Calculated properties

## H-transfer step from adsorbed COH to the Ru(10-15) surface, COH* → CO* + H*
rev-vdW-DF2 results
remark: not checked against measurements
surface reaction energy ΔE, each adsorbate in its own cell: -1.00 eV

## gaseous AgCl(PMe3), name: chloro(trimethylphosphine)silver
ωB97X-D3(BJ) results
zero-point energy: 3.172 eV

## dissociation of adsorbed Si2Cl6 into 2 adsorbed SiCl3 on the Si-terminated TaSi2(10-12) surface
harmonic transition-state theory on optB88-vdW//rev-vdW-DF2 results
remark: the same calculation in rev-vdW-DF2 missed its lab check on barriers; a lower path, on which other bonds change too, may exist; DFT didn't follow the whole path
log10 of the forward rate coefficient in s⁻¹ at 200 °C: 5.7
log10 of the forward rate coefficient in s⁻¹ at 300 °C: 6.9
log10 of the forward rate coefficient in s⁻¹ at 400 °C: 7.8
common logarithm of the rate constant of the back reaction in s⁻¹ per site, at 300 °C and unit coverages: -3.8
reactive sticking coefficient at 300 °C (log10): -4.7

## cubic SrTiO3 (Pm-3m), Fe on Sr's site
r2SCAN results
iron Bader net charge at a total defect charge of +2: 1.86 e
iron Bader net charge at a total defect charge of +1: 1.80 e
iron Bader net charge at a total defect charge of 0: 1.45 e
iron Bader net charge at a total defect charge of -1: 1.22 e

## the Σ5 (210)[001] symmetric tilt grain boundary in L12 Al3Sc
r2SCAN + Landauer transport results
remark: this method missed its lab check on pure metals' clean boundaries
specific resistance (resistance × area): 1.54 fΩ m²
mean electron reflection probability: 47.0 %
Landauer conductance per unit cross-sectional area: 0.3054 ×10¹⁵ S/m²

## thermal RhAl ALD (substrate: Al/Rh-terminated RhAl(110), dose order: [RhCl(CO)2]2, AlI3, H2), doses: 10 Pa for 2 s then 100 Pa for 10 s then 100 Pa for 10 s, with 5 s purges
a mean-field microkinetic model on optB88-vdW//rev-vdW-DF2 (worse than guessing on published processes) results
remark: this model missed its lab check; growth from the precursor alone may be false; the model has no sink for the precursor's carbon, so any that stays limits growth; self-limited growth, off the film's composition, with solid C favoured
net GPC (Al, 100 °C): 0.00 atoms/nm²
net GPC (Rh, 100 °C): 3.0 atoms/nm²

## diamond cubic Si (Fd-3m), B on Si's site next to interstitial F, charge 0, atom: Si with 1 F at 1.77 Å, 1 B at 2.01 Å and 2 Si at 2.37 Å, 1.8 Å from the defect
PBEsol ΔSCF on r2SCAN geometries results
remark: such values missed their lab check; one k-point can split like atoms by about 0.3 eV; the frozen core may make Si's shifts 10 to 20% too large
Si 2p BE shift vs. pristine crystal: 1.09 eV

## boron at the Σ17 (530)[001] symmetric tilt boundary of bcc Mo, solute concentration at the boundary of 1 atom/0.87 nm²
PBEsol results
remark: only its sign in r2SCAN was checked against measurements
Rice-Wang change in work of separation per solute atom, solute at its most stable site on either fracture surface (negative if embrittling): 0.23 eV

## gas-phase dissociative electron attachment e⁻ + InCpCl2 → InCl2 + Cp⁻
PBE0-D3(BJ)//ωB97X-D3(BJ) results
remark: not checked against measurements
0 K thermochemical limit for the reaction: 0.40 eV

## amorphous Ga-Zn oxide (Ga:Zn = 1:5), O atom (bonded to 1 Ga and 3 Zn; 2.85 Å from the defect) at interstitial H (charge +1; as a hydroxyl; nearest metals Zn at 2.4 Å, Zn at 2.4 Å, Zn at 2.6 Å, Zn at 2.8 Å and Zn at 2.8 Å)
r2SCAN results
remark: such values missed their lab check; a learned potential made the glass; includes a lasting rearrangement of the glass
¹⁷O quadrupolar coupling constant C_Q: -2.33 MHz
quadrupolar asymmetry parameter η_Q: 0.87

## reaction SiCl2N(CH3)2* → SiClN(CH3)2* + Cl* on Ru/Si-terminated CsCl-type RuSi(110)
optB88-vdW//rev-vdW-DF2 results
remark: the same calculation in rev-vdW-DF2 missed its lab check
intrinsic activation energy of the surface step, from the adsorbed reactant: 0.56 eV

## aqueous [Ru(NH3)5(OH)]²⁺, octahedral, doublet
ωB97M-V/SMD//B3LYP-D4 with no outer waters results
lowest Wiberg bond order from Ru to ammonia: 0.35
highest Wiberg bond order from Ru to ammonia: 0.39
Ru–OH Wiberg bond index: 0.68

## dissociative electron attachment to gas-phase Si(NH2)3 forming NH2⁻ and Si(NH2)2
CCSD(T)//ωB97X-D3(BJ) results
remark: not checked against measurements
0 K thermochemical limit for the reaction: 1.64 eV

## CH3F* → CH3* + F* on the Si-terminated tetragonal WSi2(112) surface
harmonic transition-state theory on optB88-vdW//rev-vdW-DF2 results
remark: the same calculation in rev-vdW-DF2 missed its lab check on barriers
log10 of the forward rate coefficient in s⁻¹ at 200 °C: 7.7
log10 of the forward rate coefficient in s⁻¹ at 300 °C: 8.5
log10 of the forward rate coefficient in s⁻¹ at 400 °C: 9.0
common logarithm of the rate constant of the back reaction in s⁻¹ per site, at 300 °C and unit coverages: -17.4
reactive sticking coefficient at 300 °C (log10): -3.4

## Ir(111) (clean surface), C atom (in C8H13Pt; bonded to H, 2 C and Pt; one of 2 alike) of the adsorbed product of the step Pt(MeCp)Me3 → Pt(MeCp)Me2* + Me*, at a coverage of 0.98/nm²
r2SCAN ΔSCF on r2SCAN+rVV10 geometries results
remark: not checked against measurements; the product may have lower forms
core-level C 1s binding-energy shift (relative to C bonded to H, 2 C and Pt in gaseous Pt(MeCp)Me3, 1.43, 1.43 and 2.33 Å from its heavy neighbours, after adding the adsorbate-free surface's work function): -0.33 eV
initial-state part of the C 1s shift (relative to C bonded to H, 2 C and Pt in gaseous Pt(MeCp)Me3, 1.43, 1.43 and 2.33 Å from its heavy neighbours, after adding the adsorbate-free surface's work function): 1.79 eV
final-state (screening) part of the C 1s shift (relative to C bonded to H, 2 C and Pt in gaseous Pt(MeCp)Me3, 1.43, 1.43 and 2.33 Å from its heavy neighbours, after adding the adsorbate-free surface's work function): -2.12 eV

## glassy SiO_x at x = 1.75 (Si40O70 structural model), reaction Si-O + H2O → Si-OH + H-O of one molecule with one Si-O bond, one representative site, d(Si–O) = 1.63 Å, ∠Si–O–Si = 139°, attacked Si bound to 4 O, leaving O to 2 Si
rev-vdW-DF2 on r2SCAN+rVV10 geometries results
remark: not checked against measurements; the glass is a bond-switching model
pre-reactive complex energy relative to the separated reactants (free molecule and empty glass): -0.53 eV